Computed values

[PBEsol+D3] epsilon-InSe in P-6m2, no. 187, two-dimensional (2D) nanosheet, N = 3 layers: E_vac − E_VBM = 5.5 eV
[DFT-PBEsol] Ga3BN3P in P3m1, no. 156, (11-20) face, t_film = 7.9 Å: surface energy γ = 1.5 J m⁻²
[r2SCAN+rVV10] CdZn2SSe2 in I-4m2, no. 119, Bi substitutional on Se, substitution level 1/10: net spin magnetic moment per cell = 1 μB, largest atomic spin magnetic moment = 0.234 μB
[DFT-PBEsol] HgCr2Se4 in I4_1/amd, no. 141, Ag substitutional on Hg, substitution level 1/4: substitutional energy = 0.2 eV
[DFT (r2SCAN)] Cd5Zn3S3Se5 in P3m1, As substituting for S (site 1 of 3), 1 in 9: unit-cell edge length a = 4.109 Å, length of lattice vector c = 27.64 Å, average distance from the impurity site to the 4 nearest atoms = 2.485 Å, change in cell volume per atom = 0.289 %
[DFT-PBEsol] TiCo2Al2, thin (100)-oriented layer, ~11 Å thick, outermost Al replaced by Ru: net spin moment = 0.2 Bohr magnetons per atom
[DFT (r2SCAN)] Hf2CoCuGe2 in P3m1, no. 156, (11-20) face, t_film = 6.1 Å: surface energy γ = 2.0 J m⁻²
[rev-vdW-DF2] CuSn3O4 in I4mm, no. 107 (remark: doubtful): volume = 17 Å^3/atom